Formula & Symmetry & lab value & Theory & Remark & E$_f$ [eV/atom] \\
\hline
LiNaH$_4$N$_2$ & Fdd2, no. 43 & - & revPBE & doubtful: it includes the strain energy of another functional's geometry & -0.32 \\
AgLi$_3$H$_4$F$_8$ & R$\bar{3}$m, no. 166 & - & vdW-DF2 & - & -2.24 \\
InGa4As5 & Imm2 & - & SevenNet-l3i5 (machine-learned potential) & - & -0.32 \\
orthorhombic strontium dihydride & - & formation enthalpy -177 kJ/mol (α, PbCl2 type, 298 K) & rSCAN & doubtful: it includes the strain energy of another functional's geometry & -0.66 \\